Task: estimate the r2SCAN+rVV10 result for a surface Ru atom (bonded to 6 Al and 4 Ru, and to Br of the adsorbate; 0.1 Å above the adsorbate-free surface's top heavy atom; one of 4 alike) beside intact adsorbed TiBr4 on clean RuAl(110) (at a coverage of 1.00/nm²) (remark: partly dissociated, with a bond stretched by over 18%; at best metastable, as a reacted form is lower).
Answer: shortest bond length Ru-Al 2.57 Å, longest bond length Ru-Al 2.61 Å, shortest bond length Ru-Ru 2.97 Å, longest bond length Ru-Ru 3.00 Å and bond length Ru-Br (to the adsorbate) 2.74 Å